First-principles data

asymmetric 101° grain boundary (-1 -2 0)/(0 2 1) in C49 ZrSi2; PBEsol + Landauer transport (remark: the same calculation in r2SCAN missed its lab check on pure metals' clean boundaries; a form of nearly equal energy has another resistance; may not be converged); AR: 5.78 fΩ m²; ⟨R⟩ for electrons impinging from the (-1 -2 0) grain: 63.7 %; ⟨R⟩ for electrons impinging from the (0 2 1) grain: 68.4 %; conductance per area from the Landauer formula: 0.1144 ×10¹⁵ S/m²
Σ59 (553)[1-10] symmetric tilt grain boundary in CsCl-type IrAl; r2SCAN + Landauer transport (remark: this method missed its lab check on pure metals' clean boundaries; may not be converged); AR: 9.06 fΩ m²; mean electron reflection probability: 73.7 %; conductance per area from the Landauer formula: 0.08139 ×10¹⁵ S/m²
Σ7 (21-30)[0001] symmetric tilt grain boundary in hcp Os; LAK + Landauer transport (remark: the same calculation in r2SCAN missed its lab check); AR: 1.67 fΩ m²; mean electron reflection probability: 65.1 %; conductance per area from the Landauer formula: 0.3906 ×10¹⁵ S/m²
Al-rich antiphase boundary on (1 0 1) with displacement vector 1/2[1 -1 0] in L12 Al3Li; r2SCAN + Landauer transport (remark: this method missed its lab check on pure metals' clean boundaries); AR: 0.321 fΩ m²; mean electron reflection probability: 22.9 %; conductance per area from the Landauer formula: 0.7127 ×10¹⁵ S/m²
CsCl-type RuAl(110) / 6 atomic planes of rock-salt TiN(001) / CsCl-type RuAl(110) junction, listed from the bottom up, matched at 7:10:7 surface cells, strained by up to 0.9%, each crystal's close-packed rows turned from the last one's by 9° then 9°; r2SCAN + Landauer transport (remark: this method missed its lab check on sharp joins of pure metals; an idealized interface; it has moments that may be an artifact); AR: 4.55 fΩ m²; mean electron reflection probability: 86.1 %; conductance per area from the Landauer formula: 0.1894 ×10¹⁵ S/m²
asymmetric 43.2° grain boundary (5 -8 4)/(-10 -2 1) (Σ35) in fcc Rh; PBEsol + Landauer transport (remark: the same calculation in r2SCAN missed its lab check); AR: 0.437 fΩ m²; ⟨R⟩ for electrons impinging from the (5 -8 4) grain: 49.4 %; ⟨R⟩ for electrons impinging from the (-10 -2 1) grain: 51.3 %; conductance per area from the Landauer formula: 1.151 ×10¹⁵ S/m²
bcc Mo(110) / 7.2 O atoms per nm² / hcp Ru(0001) junction, listed from the bottom up, matched at 14:15 surface cells, strained by up to 1.4%, each crystal's close-packed rows turned from the last one's by 11°; r2SCAN + Landauer transport (remark: this method missed its lab check on sharp joins of pure metals; an idealized interface); AR: 1.47 fΩ m²; R̄ (incident from bottom Mo): 61.4 %; mean electron reflection probability for incidence from the upper Ru: 72.7 %; conductance per area from the Landauer formula: 0.4559 ×10¹⁵ S/m²
asymmetric 46.8° grain boundary (1 -12 8)/(14 -3 2) (Σ19) in fluorite CoSi2; LAK + Landauer transport (remark: the same calculation in r2SCAN missed its lab check on pure metals' clean boundaries; a lower structure may exist; may depend on the cell's size); AR: 2.00 fΩ m²; ⟨R⟩ for electrons impinging from the (1 -12 8) grain: 61.5 %; ⟨R⟩ for electrons impinging from the (14 -3 2) grain: 61.1 %; conductance per area from the Landauer formula: 0.3060 ×10¹⁵ S/m²
Σ27 (115)[1-10] symmetric tilt grain boundary in bcc W; PBEsol with spin–orbit coupling + Landauer transport (remark: the same calculation in r2SCAN missed its lab check); AR: 1.43 fΩ m²; mean electron reflection probability: 53.7 %; conductance per area from the Landauer formula: 0.3763 ×10¹⁵ S/m²
Ru substituting for Al at the asymmetric 35.4° grain boundary (1 -4 1)/(-11 -4 5) (Σ27) in CsCl-type RuAl, lowest arrangement found, 7.06 antisite atoms per nm²; PBEsol + Landauer transport (remark: the same calculation in r2SCAN missed its lab check on pure metals' clean boundaries; without spin, though a magnetic state lies lower); AR: 1.87 fΩ m²; ⟨R⟩ for electrons impinging from the (1 -4 1) grain: 71.0 %; ⟨R⟩ for electrons impinging from the (-11 -4 5) grain: 71.8 %; conductance per area from the Landauer formula: 0.3824 ×10¹⁵ S/m²
the Σ5 (740)/(810)[001] asymmetric tilt grain boundary in fcc Cu; LAK + Landauer transport (remark: the same calculation in r2SCAN missed its lab check); AR: 0.200 fΩ m²; ⟨R⟩ for electrons impinging from the (740) grain: 20.0 %; ⟨R⟩ for electrons impinging from the (810) grain: 17.1 %; conductance per area from the Landauer formula: 0.9256 ×10¹⁵ S/m²
interface between bcc molybdenum (110) and fcc iridium (111), listed from the bottom up, matched at 14:15 surface cells, strained by up to 1.1%, each crystal's close-packed rows turned from the last one's by 11°; LAK + Landauer transport (remark: the same calculation in r2SCAN missed its lab check; an idealized interface); AR: 1.05 fΩ m²; R̄ (incident from bottom Mo): 49.7 %; mean electron reflection probability for incidence from the upper Ir: 69.3 %; conductance per area from the Landauer formula: 0.5675 ×10¹⁵ S/m²
C40 NbSi2(0001) / 7 atomic planes of N-terminated rock-salt TiN(111) / C40 NbSi2(0001) junction, listed from the bottom up, matched at 3:7:3 surface cells, strained by up to 3.3%, each crystal's close-packed rows turned from the last one's by 17° then 17°; PBEsol + Landauer transport (remark: the same calculation in r2SCAN missed its lab check on sharp joins of pure metals; an idealized interface); AR: 5.12 fΩ m²; mean electron reflection probability: 65.6 %; conductance per area from the Landauer formula: 0.1280 ×10¹⁵ S/m²
the D022 Al3Ti(112) / 7 atomic planes of Ta-terminated rock-salt TaN(111) / D022 Al3Ti(112) junction, listed from the bottom up, matched at 3:10:3 surface cells, strained by up to 1.5%, each crystal's close-packed rows turned from the last one's by 28° then 28°, the two leads aligned; r2SCAN + Landauer transport (remark: this method missed its lab check on sharp joins of pure metals; an idealized interface; it has moments that may be an artifact); AR: 3.10 fΩ m²; mean electron reflection probability: 61.3 %; conductance per area from the Landauer formula: 0.1978 ×10¹⁵ S/m²
the Σ51 (117)[1-10] symmetric tilt grain boundary in fcc Au; PBEsol + Landauer transport (remark: the same calculation in r2SCAN missed its lab check); AR: 0.167 fΩ m²; mean electron reflection probability: 12.8 %; conductance per area from the Landauer formula: 0.7634 ×10¹⁵ S/m²
bcc Ta(110) / Al-terminated θ-CuAl2(110) junction, listed from the bottom up, matched at 10:4 surface cells, strained by up to 1.4%, each crystal's close-packed rows turned from the last one's by 3°; r2SCAN + Landauer transport (remark: this method missed its lab check on sharp joins of pure metals; an idealized interface; may not be converged; a lower structure may exist); AR: 1.23 fΩ m²; R̄ (incident from bottom Ta): 71.6 %; mean electron reflection probability for incidence from the upper CuAl2: 46.3 %; conductance per area from the Landauer formula: 0.4790 ×10¹⁵ S/m²
bcc Mo(110) / 14.2 O atoms per nm² / bcc W(110) junction, listed from the bottom up, strained by up to 0.3%, close-packed rows parallel; PBEsol with spin–orbit coupling + Landauer transport (remark: the same calculation in r2SCAN missed its lab check on sharp joins of pure metals; an idealized interface); AR: 4.25 fΩ m²; R̄ (incident from bottom Mo): 84.0 %; mean electron reflection probability for incidence from the upper W: 75.1 %; conductance per area from the Landauer formula: 0.1874 ×10¹⁵ S/m²
Σ17 (223)[1-10] symmetric tilt grain boundary in CsCl-type NiAl; PBEsol + Landauer transport (remark: the same calculation in r2SCAN missed its lab check on pure metals' clean boundaries); AR: 0.606 fΩ m²; mean electron reflection probability: 39.3 %; conductance per area from the Landauer formula: 0.6495 ×10¹⁵ S/m²
(33-61) twin interface in WC-type MoP; PBEsol + Landauer transport (remark: the same calculation in r2SCAN missed its lab check on pure metals' clean boundaries); AR: 2.43 fΩ m²; mean electron reflection probability: 60.3 %; conductance per area from the Landauer formula: 0.2479 ×10¹⁵ S/m²
the (10-19)[1-210] symmetric tilt grain boundary in hcp Ru; LAK + Landauer transport (remark: the same calculation in r2SCAN missed its lab check); AR: 0.718 fΩ m²; mean electron reflection probability: 55.3 %; conductance per area from the Landauer formula: 0.7699 ×10¹⁵ S/m²
the Σ3 (441)/(225)[1-10] asymmetric tilt grain boundary in fcc Al; LAK + Landauer transport (remark: the same calculation in r2SCAN missed its lab check); AR: 0.245 fΩ m²; ⟨R⟩ for electrons impinging from the (441) grain: 23.6 %; ⟨R⟩ for electrons impinging from the (225) grain: 26.7 %; conductance per area from the Landauer formula: 1.027 ×10¹⁵ S/m²
Mo/C/Mo sandwich with bcc (110) leads and an C coverage of 12.5 atoms/nm², listed from the bottom up, close-packed rows parallel; LAK + Landauer transport (remark: the same calculation in r2SCAN missed its lab check on sharp joins of pure metals; an idealized interface; a lower structure may exist); AR: 1.49 fΩ m²; mean electron reflection probability: 62.4 %; conductance per area from the Landauer formula: 0.4195 ×10¹⁵ S/m²
Σ37 (610)[001] symmetric tilt grain boundary in fcc Ir; r2SCAN + Landauer transport (remark: this method missed its lab check; may not be converged); AR: 0.482 fΩ m²; mean electron reflection probability: 49.5 %; conductance per area from the Landauer formula: 1.027 ×10¹⁵ S/m²
D513 Ni2Al3(11-20) / 7.4 F atoms per nm² / D513 Ni2Al3(11-20) junction, listed from the bottom up, close-packed rows parallel; r2SCAN + Landauer transport (remark: this method missed its lab check on sharp joins of pure metals; an idealized interface; a lower structure may exist); AR: 1.48 fΩ m²; mean electron reflection probability: 45.5 %; conductance per area from the Landauer formula: 0.3078 ×10¹⁵ S/m²
junction of one Al-terminated and one Al2-terminated θ-CuAl2(110) electrode separated by a layer of Cl with an areal density of 8.2 atoms nm⁻², listed from the bottom up, close-packed rows parallel; PBEsol + Landauer transport (remark: the same calculation in r2SCAN missed its lab check on sharp joins of pure metals; an idealized interface; tunneling, so only an order of magnitude); AR: 205 fΩ m²; mean electron reflection probability: 99.5 %; conductance per area from the Landauer formula: 0.004858 ×10¹⁵ S/m²
the fcc Ir(111) / L12 Al3Sc(111) junction, listed from the bottom up, matched at 13:3 surface cells, strained by up to 1.1%, each crystal's close-packed rows turned from the last one's by 16°; PBEsol + Landauer transport (remark: the same calculation in r2SCAN missed its lab check on sharp joins of pure metals; an idealized interface); AR: 1.50 fΩ m²; R̄ (incident from bottom Ir): 80.1 %; mean electron reflection probability for incidence from the upper Al3Sc: 31.7 %; conductance per area from the Landauer formula: 0.3735 ×10¹⁵ S/m²
Σ3 (22-1)/(001)[1-10] asymmetric tilt grain boundary in rock-salt TiC; LAK + Landauer transport (remark: the same calculation in r2SCAN missed its lab check on pure metals' clean boundaries); AR: 24.4 fΩ m²; ⟨R⟩ for electrons impinging from the (22-1) grain: 89.1 %; ⟨R⟩ for electrons impinging from the (001) grain: 88.1 %; conductance per area from the Landauer formula: 0.03635 ×10¹⁵ S/m²
the asymmetric 27.8° grain boundary (2 -8 7)/(-10 4 1) (Σ13) in fluorite NiSi2; LAK + Landauer transport (remark: the same calculation in r2SCAN missed its lab check on pure metals' clean boundaries); AR: 4.64 fΩ m²; ⟨R⟩ for electrons impinging from the (2 -8 7) grain: 71.3 %; ⟨R⟩ for electrons impinging from the (-10 4 1) grain: 70.3 %; conductance per area from the Landauer formula: 0.1527 ×10¹⁵ S/m²
C11b-MoSi2 (311) twin; r2SCAN + Landauer transport (remark: this method missed its lab check on pure metals' clean boundaries; sensitive to the cell, as the crystal has few channels; may not be converged); AR: 13.6 fΩ m²; mean electron reflection probability: 61.0 %; conductance per area from the Landauer formula: 0.04498 ×10¹⁵ S/m²
Si-terminated fluorite CoSi2(111) / B20 CoSi(001) junction, listed from the bottom up, matched at 5:3 surface cells, strained by up to 2.5%, each crystal's close-packed rows turned from the last one's by 7°; LDA + Landauer transport (remark: the same calculation in r2SCAN missed its lab check on sharp joins of pure metals; an idealized interface; sensitive to the cell, as the crystal has few channels; its magnetic state is unsure); AR: 22.6 fΩ m²; average reflection probability for electrons incident from the lower CoSi2: 95.9 %; mean electron reflection probability for incidence from the upper CoSi: 60.2 %; conductance per area from the Landauer formula: 0.03455 ×10¹⁵ S/m²
Σ13 (320)[001] symmetric tilt grain boundary in bcc Ta; r2SCAN + Landauer transport (remark: this method missed its lab check); AR: 0.601 fΩ m²; mean electron reflection probability: 50.9 %; conductance per area from the Landauer formula: 0.8470 ×10¹⁵ S/m²
about 10 Å of melt-quenched TaN sandwiched between fcc Cu(111) contacts, the lowest in energy of 3 small samples, listed from the bottom up, close-packed rows parallel, the two leads aligned; r2SCAN + Landauer transport (remark: this method missed its lab check on sharp joins of pure metals; a learned potential made the glass); AR: 3.24 fΩ m²; mean electron reflection probability: 78.3 %; conductance per area from the Landauer formula: 0.2418 ×10¹⁵ S/m²